First-principles data

formula & system & theory & slab LUMO energy relative to vacuum after the reaction step (any gaseous product removed) [eV] \\
\hline
(101) surface of α-cristobalite SiO$_{2}$ with 4.9 Q³ silanols per nm² & reaction O-P(NMe2)2* + H2O → O-P(NMe2)(OH)* + HNMe2 (co-reactant's ligand exchange; following O-H* + P(NMe2)3 → O-P(NMe2)2* + HNMe2; the grafted P is bonded to one O of the surface), in-plane supercell area of 1.63 nm² & HSE06-D3(BJ)//r²SCAN+rVV10 & -0.93 \\